DFT results

PBEsol predicts that a single Cu adatom at a close-packed step of V(110) (remark: the same calculation in r2SCAN+rVV10 missed its lab check on barriers; a lower route may have been missed) has a downhill exchange barrier at the step, from the upper edge of 0.500 eV.